Calculated properties

Compound & Space group & Case & Method & Remark & Surface energy [J/m2] \\
\hline
rhombohedral Cd$_2$Zn$_3$S$_5$ (cadmium zinc sulfide) & R3m, No. 160 & (11$\bar{2}$0) face, 7.8-Å-thick slab & PBEsol & - & 0.40 \\
CsInO2 & P63/mmc & (11-20) surface, 8.5 Å film & MACE-MPA-0 (machine-learned potential) & - & 0.31 \\
orthorhombic PtSi (010) & Pnma, No. 62 & 7.2-Å-thick slab & LDA & doubtful: it includes the strain energy of another functional's geometry & 1.95 \\
tetragonal MgSb$_2$O$_6$ (100) & P4$_2$/mnm, No. 136 & 9.5-Å-thick slab & PBE & - & 1.07 \\